Calculated properties

BaMnF4 [Cmc21]
functional: r2SCAN+U+rVV10
net magnetic moment μ: 0.00 μB per atom

YNaSi2O6 [P21/c]
functional: r²SCAN
net magnetic moment μ: 0.00 μB per atom

TaCuO2I2 [Cmcm]
functional: r2SCAN+rVV10
net magnetic moment μ: 0.00 μB per atom

K3CrS4 [P-421c]
functional: r²SCAN
net magnetic moment μ: 0.12 μB per atom

Nb2AlK3O8 [P-3m1]
functional: r²SCAN
net magnetic moment μ: 0.00 μB per atom

tetratantalum hafnium pentacarbide [P63/mmc]
functional: PBE
net magnetic moment μ: 0.00 μB per atom

In3SbSeS2 [P3m1]
functional: r2SCAN+rVV10
net magnetic moment μ: 0.00 μB per atom

Sn3Pd2Sb [R3m]
functional: r²SCAN
net magnetic moment μ: 0.00 μB per atom

CsCu3Se2 [P-3m1]
functional: r2SCAN+rVV10
net magnetic moment μ: 0.00 μB per atom

AgYGe [P63mc]
functional: PBE
net magnetic moment μ: 0.00 μB per atom

Ti2Cu2Eu2Ba2O11 [P4/mmm]
functional: r²SCAN
remark: the magnetic order is undecided
net magnetic moment μ: 0.62 μB per atom

Ag3F8 [P-1]
functional: r2SCANh
net magnetic moment μ: 0.00 μB per atom

Al2Gd [Fd-3m]
functional: PBE
net magnetic moment μ: 2.47 μB per atom
experimental value: saturation moment per atom = 2.37 μB (printed per Gd atom)

tetragonal thallium monoselenide
functional: r²SCAN
net magnetic moment μ: 0.00 μB per atom

Al3Cu10Hf3 [Pm-3m]
functional: r²SCAN
net magnetic moment μ: 0.00 μB per atom

YSiF [Cmcm]
functional: r²SCAN
net magnetic moment μ: 0.00 μB per atom

lead hafnate [Pnma]
functional: r2SCAN+rVV10
net magnetic moment μ: 0.00 μB per atom

CsGeIBr2 [P4/mmm]
functional: r2SCAN+rVV10
net magnetic moment μ: 0.00 μB per atom

Ta3Rh5B2 [P4/mbm]
functional: PBE
net magnetic moment μ: 0.00 μB per atom

Pb2CsBr5 [P21/c]
functional: r2SCAN+rVV10
net magnetic moment μ: 0.00 μB per atom

Ba2Co2O5 [C2/c]
functional: r2SCAN+U
net magnetic moment μ: 0.00 μB per atom

iron uranate [I41/amd]
functional: r2SCAN+U
net magnetic moment μ: 0.00 μB per atom

Zr3Si2B4 [Cmmm]
functional: PBE
net magnetic moment μ: 0.00 μB per atom

LuBiB2O6 [P21/m]
functional: r²SCAN
net magnetic moment μ: 0.00 μB per atom

Sn2SrP2 [P63/mmc]
functional: r²SCAN
net magnetic moment μ: 0.00 μB per atom

SnAgSc [Ima2]
functional: PBE
net magnetic moment μ: 0.00 μB per atom

NaCuTe [Pnma]
functional: r2SCAN+rVV10
net magnetic moment μ: 0.00 μB per atom

rock salt calcium selenide [Fm-3m]
functional: vdW-DF-cx
net magnetic moment μ: 0.00 μB per atom

cesium silver antimony bromide double perovskite [Fm-3m]
functional: r²SCAN
net magnetic moment μ: 0.00 μB per atom

NbI2Br2 [P-1]
functional: r2SCAN+D4
net magnetic moment μ: 0.00 μB per atom

SnCrRb2Te4 [I222]
functional: r²SCAN
net magnetic moment μ: 0.00 μB per atom

Be2CuF6 [C2/c]
functional: r²SCAN
remark: the magnetic order is undecided
net magnetic moment μ: 0.11 μB per atom